DFT results

[rev-vdW-DF2//r²SCAN+rVV10] methyl-terminated amorphous SiO₂ with residual OH (2.8 Si-CH₃ and 1.4 OH per nm²), a model of SiOCH, H2 adsorbed on a full inhibitor layer of HCOOH (bound by HCOOH + OH* → CHO2* + H2O; 1.4 per nm²), in-plane cell area 1.45 nm² (remark: r2SCAN+rVV10 missed its lab check on layers' densities and losses; one patch of a glass that a learned potential made; the slab may have a lower form): molecular adsorption energy (negative if bound) = -0.10 eV
[scalar-relativistic r²SCAN] isolated neutral B–Ba diatomic system, positive sign corresponds to δ+ on Ba, lowest electronic state obtained: μ(R = 0.15 Å) = 2.95 D, μ(R = 0.2 Å) = 2.82 D, μ(R = 0.25 Å) = 2.68 D, μ(R = 0.3 Å) = 2.51 D, μ(R = 0.35 Å) = 2.19 D, μ(R = 0.4 Å) = 2.22 D
[harmonic transition-state theory on optB88-vdW//rev-vdW-DF2] reaction SiF* → F* + Si* on Mo/Si-terminated tetragonal MoSi2(110) (remark: the same calculation in rev-vdW-DF2 missed its lab check on barriers): log10(k1/s⁻¹), forward step, T = 200 °C = 5.3, log10(k1/s⁻¹), forward step, T = 300 °C = 6.6, log10(k1/s⁻¹), forward step, T = 400 °C = 7.5, base-10 logarithm of the per-site reverse rate constant in s⁻¹ at 300 °C and unit coverages = 7.5
[r2SCAN] amorphous In-Ga-Zn oxide (In:Ga:Zn = 1:1:4), O atom (bonded to 1 Ga and 3 Zn; 3.41 Å from the defect) at interstitial H (charge +1; as a hydroxyl; nearest metals Zn at 2.3 Å, Ga at 2.4 Å, Ga at 2.7 Å, Zn at 2.8 Å and Zn at 3.2 Å) (remark: such values missed their lab check; a learned potential made the glass; includes a lasting rearrangement of the glass): C_Q(¹⁷O) = -2.75 MHz, electric field gradient asymmetry parameter = 0.15
[DD-RSH-CAM] 2H-WSe2 (P63/mmc), Au on W's site: highest stable charge state = 1 e
[rev-vdW-DF2 + harmonic transition-state theory] C diffusion into the Si-terminated CoSi₂(111) surface, 2.0 C/nm², most stable site at depth ≤ 2.58 Å → most stable site at 2.58–5.16 Å depth (remark: not checked against measurements; the thin clean slab is slightly more stable with its upper planes slid; the saddle leads to a state with a displaced host atom): log₁₀ k (T = 200 °C, k in s⁻¹) = -3.0, log₁₀ k (T = 300 °C, k in s⁻¹) = -0.2, log₁₀ k (T = 400 °C, k in s⁻¹) = 1.8
[transition-state theory on rev-vdW-DF2//r²SCAN+rVV10] Si(100)-(2×1), with one OH and one H on each dimer, and every OH on the same side of the row, etch step (*Si)2(*SiH)Si(OH) + HF(g) + HF(g) → (*Si)(*SiH)SiF(OH) + *SiH + HF(g) (HF breaking the Si-Si back bond, with a second HF as the proton's relay), 1.18 nm² cell (remark: r2SCAN+rVV10 missed its lab check on barriers): log10 of the kinetic constant in s⁻¹ for the adsorbed molecule passing over the barrier at 25 °C = -10.6, log10 of the kinetic constant in s⁻¹ for the adsorbed molecule passing over the barrier at 250 °C = -0.3, log10 of the kinetic constant in s⁻¹ for the adsorbed molecule passing over the barrier at 600 °C = 5.3
[r²SCAN + T-matrix and Boltzmann transport] wurtzite GaN (P63mc), Cr on Ga's site, charge +1, 2 unpaired electrons, no free-carrier scattering, 1e20 defects/cm³ (remark: this method missed its lab check on dopants that give free carriers; the defect's scattering is probably a little low; leaves out scattering by the defect's spin or reorientation; the change in the bonds probably reaches beyond the atoms calculated): κ_lat perpendicular to c at room temperature = 190 W/(m K), lattice thermal conductivity along the c axis at room temperature = 187 W/(m K)
[r2SCAN] a-HfO₂/a-InGaZn₄O₇ interface with a nearby oxygen vacancy, z = 4.0 Å into a-InGaZn₄O₇ (z = 0 at interface 1), bonding neighbors: 1 In, 3 Zn (remark: one site in one model; one charge is only metastable; the glass itself may hold the carrier; a nearby site is lower; a lower state of another sort isn't counted; not converged with the cell's size; a lower structure may be missing; the same calculation in HSE06 missed its lab check): +2/+1 CTL referenced to the VBM of amorphous InGaZn₄O₇ = 1.99 eV, +2/0 CTL referenced to the VBM of amorphous InGaZn₄O₇ = 1.57 eV
[LC-ωPBE-D3(BJ)/SMD//B3LYP-D4 with no outer waters] aqueous conversion of [Mg(C2H4O7P2)(H2O)4]²⁻ (octahedral, singlet, ligand bound by 2 phosphoryl O, protonated at alcohol O) to [Mg(C2H5O7P2)(OH)(H2O)]²⁻ (tetrahedral, singlet, ligand bound by 2 phosphoryl O, protonated at alcohol O and phosphoryl O), balanced by liquid water; ligand, in any protonation state: 1-hydroxyethane-1,1-diphosphonate (remark: not checked against measurements): standard Gibbs energy difference (products − reactants) at 25 °C = 18.5 kJ/mol
[scalar-relativistic r²SCAN] isolated neutral Mg–Ti diatomic system, state: lowest found, energy reference: free atoms (remark: not checked against measurements; r2SCAN's free Ti atom has a configuration that isn't the lowest in CCSD(T)): interatomic potential at 1.4 Å = 13.84 eV, interatomic potential at 1.5 Å = 9.965 eV, interatomic potential at 1.6 Å = 7.133 eV, interatomic potential at 1.8 Å = 3.679 eV, interatomic potential at 2 Å = 1.805 eV, interatomic potential at 2.2 Å = 0.629 eV
[RPBE ΔSCF on r²SCAN+rVV10 geometries] clean Cu(111), Br atom (bonded to Hf, and to Cu of the surface; one of 2 alike) of intact adsorbed HfBr4, θ = 1.14 nm⁻² (remark: its lab check passed, but had no case like this): bromine 3d5/2 electron binding energy below the Fermi level after calibration against a single experimental peak = 69.06 eV
[r2SCAN] N on O's site in amorphous In-Zn oxide (In:Zn = 5:1), at an O site originally bonded to Zn at 1.90 Å, In at 2.09 Å, In at 2.22 Å (remark: a learned potential made the glass; not checked against measurements, and a related check on crystals missed; a single hole may be bound too weakly; one site in one model; in a larger cell the conduction band may take its electrons): effective Hubbard correlation energy U of the defect = 0.38 eV
[PBEsol] cubic germanium (Fd-3m), uniaxial tension along [111] superimposed on a constant hydrostatic tensile stress of 2 GPa, other stress components relaxed, stress and strain relative to the hydrostatic state: true stress at 15% tensile strain = 11.4 GPa, true stress at 17.5% tensile strain = 11.6 GPa, true stress at 20% tensile strain = 11.2 GPa
[RPBE on rescaled r²SCAN geometries] hexagonal osmium (P6₃/mmc), freestanding (0001) thin film (t = 1.08 nm), thickness 5 ML, temperature 300 K, current direction [11-20] (remark: not checked against measurements): ballistic conductance normalised to width = 21.9 G₀/nm, ballistic conductance per unit cross-sectional area = 1.56 ×10¹⁵ S/m², ballistic conductance per area normalized to the bulk value = 1.33, conductivity relative to bulk at the same constant relaxation time = 1.08
[harmonic transition-state theory on r²SCAN+rVV10//rev-vdW-DF2] the reaction Ir(CH3CH(CH2)CH3)(CO)3* → Ir(CO)3* + CH3CH(CH2)CH3* on Al/Ir-terminated IrAl(110) (remark: the same calculation in rev-vdW-DF2 missed its lab check on barriers; a lower path, on which other bonds change too, may exist): log10(k1/s⁻¹), forward step, T = 200 °C = -2.1, log10(k1/s⁻¹), forward step, T = 300 °C = 0.6, log10(k1/s⁻¹), forward step, T = 400 °C = 2.5, base-10 logarithm of the per-site reverse rate constant in s⁻¹ at 300 °C and unit coverages = -0.4